DEVSIM, from AMSET on r2SCAN's bands run on YAl2N3 [Cmc21], carriers: electrons, level: amset, length: 16, thickness: 5, oxide: 1, gates: 2, supply: 0.7, off: -8 finished: n-channel I_ON = 728 μA/μm